| compound | symmetry | system | theory | result | experimental value |
|---|---|---|---|---|---|
| tetragonal distrontium iridium tetroxide | I4/mmm | - | GGA-PBEsol | DOS within ~0.2 eV of EF 0.506 states/eV per atom | - |
| hexagonal zirconium disilicide | P6_422 | at the lattice parameters of TaSi2 | PET-OMat-S (machine-learned potential) | polycrystalline shear modulus in the Voigt-Reuss-Hill approximation 102.2 GPa; polycrystalline Young's modulus (Hill) 262.4 GPa; single-crystal elastic constant C11 349.1 GPa; single-crystal elastic constant C12 116.3 GPa; single-crystal elastic constant C13 115.0 GPa; single-crystal elastic constant C33 433.9 GPa | unstrained ZrSi2 (orthorhombic, Cmcm): Young's modulus 234.8 GPa |